Computed values

[PBEsol] HfLiGa (P-6m2), (11-20) surface, 11.0 Å film: E_vac − E_F = 3.69 eV
[mBJ] GaAl5As6 (Cm), neutral As-site vacancy (VAs) (site 4 of 6), 36 atoms per supercell: theoretical width of the largest electronic gap close to E_F = 0.900 eV, theoretical HOMO-LUMO gap = 0.000 eV
[r2SCAN] wurtz-kesterite Ag2ZnSiS4: mass density = 4.364 g/cm^3, average nearest-neighbor distance = 2.255 Å, lattice parameter a = 6.426 Å, cell length b = 6.549 Å, length of lattice vector c = 10.15 Å, lattice angle β of the conventional cell = 128.8 degrees; vs observed: density = 4.366 g/cm³ (monoclinic, calculated from X-ray cell)
[PBE] Cd2PI (P3m1), (11-20) surface plane, 10.9 Å thin film (remark: doubtful: it includes the strain energy of another functional's geometry): surface energy σ = 0.19 J m-2
[LDA] Ru3Rh (Cmcm), (001) surface plane, 6.5 Å thin film (remark: doubtful: it includes the strain energy of another functional's geometry): surface energy σ = 3.05 J m-2
[PBEsol] WTiO4 (I-4m2): mean atomic volume = 10.8 Å3/atom
[rev-vdW-DF2] GeSb2STe3 (R3m), sheet, 1L nanosheet: theoretical VBM–CBM gap = 0.30 eV
[MACE-MPA-0+D3(BJ) (machine-learned potential)] Li2TaNbO6 (R-3): minimum optical phonon frequency ω_min at the Γ point (imaginary modes negative) = -107.0 cm^-1
[PBE] ScAu2InO4 (P-3m1), neutral O-site vacancy (VO) (next to 1 Au and 3 Sc), 32 atoms per supercell: mean outward NN displacement Δr around the defect = -0.196 Å, greatest distance moved by any host atom = 0.919 Å
[SCAN] SnGeCr2Te6, sheet (remark: doubtful): EA = 4.52 eV
[LDA] 1T-TiSe2 (P-3m1), sheet, 5 layers: E_vac − E_F = 5.62 eV
[PBEsol] GeSi5N8 (I-4), neutral Si-site vacancy (VSi) (site 2 of 2), 28-atom supercell, referenced to the pure elements: defect formation energy = 10.48 eV
[PBEsol] TiHfCN (R3m), (11-20) surface plane, 7.8 Å thin film: density of states N(E) averaged over approximately E_F ± 0.2 eV = 0.278 states/eV per atom
[PBEsol] SnGeO4 (Pmn21), (100) surface, 9.2 Å film: surface energy σ = 1.71 J m-2
[PBE+D3(BJ)] Mo2SSe2Te (P3m1), neutral Se-site vacancy (VSe) (site 1 of 2), biaxially strained by +1.6% in the (0001) plane, cell of 24 atoms: theoretical HOMO-LUMO gap = 0.037 eV
[r2SCAN] PbCdHgSeTe2 (Cm): average bond length from Cd to its 4 closest atoms = 2.820 Å, average bond length from Hg to its 4 closest atoms = 2.917 Å
[HSE06] LiMgAs (P4/nmm), (100) surface plane, 11.8 Å thin film: theoretical VBM–CBM gap = 0.24 eV
[LDA] Tl4In4I3ClBr4 (I4mm): direction-averaged hole mass m_h (harmonic mean) = 0.234 m_e
[r2SCAN] GaAl3PSb3 (Pm): effective mass of electrons = 0.25 m_e
[r2SCAN] ThCu2Si2 (I4/mmm), (100) surface plane, 8.2 Å thin film: density of states N(E) averaged over approximately E_F ± 0.2 eV = 0.436 states/eV per atom
[RPBE] W, (110) surface plane, 4.5 Å thin film: density of states N(E) averaged over approximately E_F ± 0.2 eV = 0.969 states/eV per atom
[LDA] SnGeSi (P3m1), neutral Si-site vacancy (VSi) (next to 4 Sn), 24 atoms per supercell: density of states N(E) averaged over approximately E_F ± 0.4 eV = 0.208 states/eV per atom
[PET-OMat-S (machine-learned potential)] PdNiGeSi (P2_1), (001) surface plane, 11.1 Å thin film: surface energy σ = 0.83 J m-2
[PBEsol] Sn3Si3Ge2 (Cm) (remark: doubtful: it includes the strain energy of another functional's geometry): formation enthalpy = 0.17 eV per atom
[PET-OMat-S (machine-learned potential)] orthorhombic Ag3Sn, (100) surface plane, 9.6 Å thin film: surface energy σ = 0.53 J m-2
[WC] Cu3Ni (Pm-3m) (remark: doubtful): density of states N(E) averaged over approximately E_F ± 0.4 eV = 0.593 states/eV per atom
[PBEsol] PbSnSeTe (R3m), Bi at the Te position (BiTe), site fraction 1/7: theoretical HOMO-LUMO gap = 0.000 eV
[PET-MAD-S 1.6 (machine-learned potential)] Ti3C2F (P-4m2): compression modulus = 168 GPa
[PBE] Li2Na5AgO4 (C2/m): effective mass of electrons = 0.65 m_e
[PBE] PtPdSe4 (P2_1/c), (001) surface plane, 5.9 Å thin film (remark: doubtful: it includes the strain energy of another functional's geometry): surface energy σ = 0.30 J m-2
[LAK] SnSi4Ge5 (Cm), B at the Si position (BSi) (site 1 of 4), site fraction 1/12: theoretical width of the largest electronic gap close to E_F = 0.769 eV, theoretical HOMO-LUMO gap = 0.000 eV
[rev-vdW-DF2] β-H2NiO2, sheet, N = 4 layers: cleaving energy = 0.55 J m-2